(10-10) Zr₂TiN surface in P6₃/mmc, thickness t = 11.0 Å by r²SCAN+D3(BJ) → surface energy 2.5 J/m2
(101) Sr₅AgZn₄ surface in P4/mmm, thickness t = 3.7 Å by SevenNet-l3i5 (machine-learned potential) → surface energy 0.4 J/m2
Sc4GaGeC2 in P-6m2, (11-20) surface, 6.5 Å film by BEEF-vdW (remark: doubtful: it includes the strain energy of another functional's geometry) → surface energy 1.4 J/m2
Ba2AuO2I in R-3m, (11-20) surface, 6.5 Å film by MACE-MPA-0 (machine-learned potential) → surface energy 0.5 J/m2
(111) Hf₆In₂S surface in Fm-3m, thickness t = 10.5 Å by r²SCAN+D3(BJ) → surface energy 2.3 J/m2
In3Se2S2 in C2/m, (110) surface, 14.8 Å film by r2SCAN → surface energy 0.4 J/m2
(11-20) ordered W₀.₇₅Mo₀.₂₅C surface in P-6m2, thickness t = 4.3 Å by PET-OMAD-S (machine-learned potential) → surface energy 3.9 J/m2
(100) Ca₂Mg₅Y surface in I4/mmm, thickness t = 8.0 Å by PET-OMAD-S (machine-learned potential) → surface energy 0.6 J/m2
(10-10) Sc₃Cu₄Si₂ surface in P-62m, thickness t = 11.0 Å by vdW-DF2 (remark: doubtful: it includes the strain energy of another functional's geometry) → surface energy 1.4 J/m2
Zr4ZnGa in P4/mcc, (101) surface, 6.1 Å film by r²SCAN+SOC (remark: doubtful: it includes the strain energy of another functional's geometry) → surface energy 1.8 J/m2
Ti2Fe in I4/mmm, (110) surface, 10.4 Å film by r2SCAN → surface energy 2.1 J/m2
Rh4NiZn in C2/m, (100) surface, 13.0 Å film by MS-B86bl (remark: doubtful: it includes the strain energy of another functional's geometry) → surface energy 1.9 J/m2
Fe2CoPtB2 in Fmm2, (110) surface, 3.7 Å film by PBEsol → surface energy 2.4 J/m2
CoSn4 in Ccce, (110) surface, 8.2 Å film by PET-OMat-S (machine-learned potential) → surface energy 0.5 J/m2
(11-20) Ca₂AuO₂Br surface in R-3m, thickness t = 3.8 Å by r2SCAN → surface energy 0.7 J/m2
(101) Fe₅Ir surface in P4/mmm, thickness t = 10.7 Å by HSE06 (remark: doubtful: it includes the strain energy of another functional's geometry) → surface energy 2.2 J/m2